DFT results

Formula	Symmetry	Case	Functional	Remark	Result
H interstitial in amorphous In-Ga-Zn-O (In:Ga:Zn = 5:1:6)	-	162-atom sample no. 4	r2SCAN meta-GGA	a learned potential made the glass; the activation energy is too high, to judge by measurements	long-range migration enthalpy E_m from the ground-state site, q = +1 1.02 eV
α-Al2O3	R-3c	Zn on Al's site, charge -1	r2SCAN meta-GGA	-	distance of the zinc atom from its nominal lattice position 0.17 Å